Formula  Space group  System  Functional  Remark  Result
phenakite-type LiZnAsO$_4$  -  -  r²SCAN+rVV10  -  volumetric mass density 3.99 g/cm³; E$_{hull}$ (compound itself excluded from the hull) -18 meV/atom; cohesive energy per atom 4.33 eV/atom
TmMgAu  P-62m  -  r2SCAN  4f moments left out  magnetization M 0.00 μ_B/atom
Sr4Zn3Ge  Pmm2  (001) surface  r2SCAN  on the second side of (001), next to Sr and Zn, at a higher saddle than the lowest, with the bond at 1.37 Å  DFT-r2SCAN transition-state energy for bond cleavage in N$_2$ 0.454 eV
monoclinic TiSn$_{23}$Ge$_8$Te$_{32}$  Cm  -  HSE06  -  calculated electronic band gap 0.35 eV
tetragonal NaAgF$_4$  I4/mcm  -  r²SCAN+rVV10  -  bulk elastic modulus 48 GPa
tetragonal SnSe$_2$  I4/mcm  (110) surface plane  r²SCAN+rVV10  -  E$_{surf}$ 0.32 J m-2
orthorhombic Nb$_3$N  Pnma  -  r2SCAN  -  magnetization M 0.00 μ_B/atom
orthorhombic PdGeSb  Pbca  -  r²SCAN+rVV10  -  volumetric mass density 8.29 g/cm³; E$_{hull}$ (compound itself excluded from the hull) 22 meV/atom; cohesive energy per atom 4.07 eV/atom; DOS(E$_F$) 0.13 per eV per atom